| Crystal | Symmetry | System | Functional | Remark | Formation energy per atom [eV per atom] |
|---|---|---|---|---|---|
| Nb6Si3S3TeSe2 | P31m | - | LDA | doubtful: it includes the strain energy of another functional's geometry | -0.71 |
| Al1 Co2 Cr1 Y2 | C2/m | - | PET-OMat-S (machine-learned potential) | - | -0.14 |
| Ag4 Se5 Sn2 | R-3m | - | HSE06 | doubtful: it includes the strain energy of another functional's geometry | -0.16 |
| S3 Ta1 Te1 W1 | Cm | - | r2SCAN+D3(BJ) | - | -0.88 |
| Ag1 F4 La1 | P4/mmm | - | r2SCAN | - | -3.34 |
| Se10 Sn3 Ti2 | C2/m | nanosheet, 1 monolayer | HSE06+D3(BJ) | doubtful: it includes the strain energy of another functional's geometry | -0.53 |
| Co2 Ni3 Pt5 | C2/m | - | r2SCAN | - | -0.15 |
| GdNiAl | P-62m | - | PBEsol | - | -0.59 |
| TaNiSi | P-62m | - | SevenNet-l3i5 (machine-learned potential) | - | -0.64 |
| Ge1 Si5 V2 W1 | C2 | - | PBEsol | - | -0.46 |
| Ba2 Ge2 Mg6 Si1 | Amm2 | - | SevenNet-l3i5 (machine-learned potential) | - | -0.30 |
| Cd3 Hg2 O6 Zn1 | Cm | - | r2SCAN | - | -1.00 |